DD-PBE0 on HSE06 geometries gives La on Hf's site next to interstitial H in HfO2 (Pca21) (charge +1, spin 1/2, about C1 symmetry, nucleus: Hf with 7 O at 2.02 to 2.26 Å, 4.02 Å from the atom with the most spin) (remark: a lower, rearranged state exists; the electron may be partly the host's own) a Voronoi spin population of the atom of 0.007 electrons.